DFT results

formula & space group & theory & remark & result \\
\hline
LaZr2Sn & Cmcm & DFT-r2SCAN & - & La local moment 0.19 μ_B \\
Sc$_{5}$Pb$_{3}$ & P6$_{3}$/mcm & DFT-r2SCAN & - & Sc–Pb nearest-neighbor distance 2.91 Å \\
SrPuH$_{2}$Cl$_{8}$ & C2/m & r²SCAN+rVV10 & - & H–Cl nearest-neighbor distance 1.34 Å; Pu–Cl nearest-neighbor distance 2.57 Å; Sr–Cl nearest-neighbor distance 2.86 Å \\
Li3Sr2MoO6 & C2/m & r²SCAN+U & - & heat of formation -2.42 eV per atom \\
NiRh$_{4}$IrGa$_{2}$ & P4/mmm & DFT-r2SCAN & - & average QTAIM atomic volume of Ni 10.6 Å3; average QTAIM atomic volume of Rh 14.8 Å3; average QTAIM atomic volume of Ir 16.3 Å3; average QTAIM atomic volume of Ga 10.7 Å3 \\
LaZn$_{2}$As$_{2}$ & P$\bar{3}$m1 & DFT-r2SCAN & - & Zn–As nearest-neighbor distance 2.54 Å; La–As nearest-neighbor distance 3.12 Å \\
YPt & Cmcm & DFT-r2SCAN & - & unscreened Drude ħω_p 4.95 eV; lowest bare plasma energy over all polarisations 3.81 eV; lowest plasmon energy ħω_pl 12.00 eV; solar-weighted absorptance of an optically thick sample 45 %; daylight transmission at 10 nm thickness 29 %; energy width ΔE of the hyperbolic window 0.00 eV \\
LaYMo$_{2}$C$_{3}$ & Cm & DFT-r2SCAN & - & Drude plasma energy ħΩ_p 2.38 eV; root mean square (RMS) electron velocity on the Fermi surface 2.68 ×10⁵ m/s; ρλ 25.4 ×10⁻¹⁶ Ω m²; minimum plasma energy ħω_p 2.11 eV; maximum Drude plasma frequency 2.54 eV; ρλ along the most favorable axis 22.5 ×10⁻¹⁶ Ω m² \\
Ba$_{2}$VSe$_{5}$ & Cm & r²SCAN+rVV10 & - & energy width ΔE of the hyperbolic window 0.32 eV; average interband contribution to Im(ε) in the 800–2500 nm range 4.2 \\
LaY$_{2}$In$_{6}$ & P6/mmm & DFT-r2SCAN & - & density of states at the Fermi level 0.51 per eV per atom \\
Ba$_{4}$SiI$_{4}$ & C2/m & r²SCAN+rVV10 shifted to the HSE06 gap & - & n(0) 2.48; clamped-ion dielectric permittivity ε(∞) 6.17; index of refraction at 589 nm 2.08; birefringence in the long-wavelength limit 0.139; birefringence Δn at 589 nm 0.221; photon energy hν at the 1 per micron onset of direct absorption 0.85 eV \\
La$_{3}$GdN$_{4}$ & P1 & DFT-HSE06 & - & computed minimum vertical gap between the valence and conduction bands 1.61 eV \\
PuAuBi$_{2}$ & P4/nmm & r²SCAN+rVV10 & - & absorption cross section per particle volume (C$_{abs}$/V) for a small sphere immersed in water, 400 to 700 nm 14 μm²/μm³; absorption cross section per particle volume (C$_{abs}$/V) for a small sphere immersed in water, 700 to 1350 nm 4.4 μm²/μm³ \\
La$_{2}$AlSn$_{2}$ & C2/m & DFT-r2SCAN & - & imaginary part of the interband dielectric function at 3 eV 15; imaginary part of the interband dielectric function at 5 eV 8.6 \\
Ni3Co3Te8 & R-3m & DFT-r2SCAN & metallic, and in good metals electrons carry most of the heat & bulk modulus divided by modulus of rigidity 2.27; speed of sound (longitudinal) 4.29 km/s; transverse speed of sound 2.26 km/s; mean sound velocity v$_{m}$ 2.53 km/s; Debye temperature θ$_{D}$ 272 K; κ$_{ph}$,min 0.64 W m-1 K-1 \\
CaSc2Ni3 & P4/mmm & DFT-r2SCAN & - & Re ε$_{r}$ at 633 nm wavelength -2.7; imaginary part of the relative permittivity at 633 nm 8.4 \\